KCr5Se8 in No. 12 by r2SCAN => bulk over shear modulus 1.68, longitudinal sound speed 4.26 km/s, transverse sound speed 2.45 km/s, mean sound speed 2.73 km/s, Debye temperature 290 K, minimum lattice thermal conductivity 0.65 W/(m K)
cubic cesium perchlorate in No. 216 by r2SCAN => bulk over shear modulus 1.90, longitudinal sound speed 2.71 km/s, transverse sound speed 1.51 km/s, mean sound speed 1.68 km/s, Debye temperature 183 K, minimum lattice thermal conductivity 0.43 W/(m K)
Rh5PdPt6 in No. 71 by r2SCAN (remark: metallic, and in good metals electrons carry most of the heat) => bulk over shear modulus 2.39, longitudinal sound speed 4.61 km/s, transverse sound speed 2.39 km/s, mean sound speed 2.67 km/s, Debye temperature 325 K, minimum lattice thermal conductivity 0.87 W/(m K)
BaPtAgSb2 in No. 129 by r2SCAN+rVV10 (remark: metallic, and in good metals electrons carry most of the heat) => bulk over shear modulus 2.32, longitudinal sound speed 3.69 km/s, transverse sound speed 1.93 km/s, mean sound speed 2.16 km/s, Debye temperature 220 K, minimum lattice thermal conductivity 0.49 W/(m K)
Eu3Pd4As4 in No. 47 by r2SCAN (remark: metallic, and in good metals electrons carry most of the heat) => bulk over shear modulus 2.23, longitudinal sound speed 4.10 km/s, transverse sound speed 2.17 km/s, mean sound speed 2.43 km/s, Debye temperature 263 K, minimum lattice thermal conductivity 0.62 W/(m K)
Ni2FeNbO6 in No. 146 by r2SCAN+U => bulk over shear modulus 2.50, longitudinal sound speed 7.16 km/s, transverse sound speed 3.66 km/s, mean sound speed 4.10 km/s, Debye temperature 558 K, minimum lattice thermal conductivity 1.7 W/(m K)
Ti5Ta4W2 in P-1 by r2SCAN (remark: metallic, and in good metals electrons carry most of the heat) => bulk over shear modulus 3.76, longitudinal sound speed 4.31 km/s, transverse sound speed 1.91 km/s, mean sound speed 2.16 km/s, Debye temperature 249 K, minimum lattice thermal conductivity 0.68 W/(m K)
Y2Fe5Ni3B2 in P6mm by r2SCAN (remark: metallic, and in good metals electrons carry most of the heat) => bulk over shear modulus 1.76, longitudinal sound speed 6.16 km/s, transverse sound speed 3.51 km/s, mean sound speed 3.90 km/s, Debye temperature 495 K, minimum lattice thermal conductivity 1.3 W/(m K)